First-principles data

Task: estimate the ωB97M-V/C-PCM//B3LYP-D4 with no outer waters and a literature proton hydration energy result for the acid dissociation [Zr(OH)<sub>2</sub>(H<sub>2</sub>O)<sub>6</sub>]²⁺ ⇌ [Zr(OH)<sub>3</sub>(H<sub>2</sub>O)<sub>3</sub>]⁺ + 2 H<sub>2</sub>O + H⁺ in water (remark: the same calculation in ωB97M-V/SMD missed its lab check).
Answer: pK_a at 25 °C -7.9